When a Zr atom (bonded to 6 O at 2.07 to 2.59 Å; 2.0 Å from the defect's centre; 6.1 Å into the orthorhombic Hf0.5Zr0.5O2 from the interface) at an O vacancy (charge -2; 4.5 Å into the orthorhombic Hf0.5Zr0.5O2 from the interface) in a stack of orthorhombic Hf0.5Zr0.5O2(100) on amorphous SiO2 is calculated with r²SCAN ΔSCF on HSE06 geometries (remark: atoms' shifts narrowly missed their lab check; one small model of the interface; the alloy is an ordered stand-in), the Zr 3d BE shift with respect to the mean line of pristine o-Hf0.5Zr0.5O2 is -2.25 eV.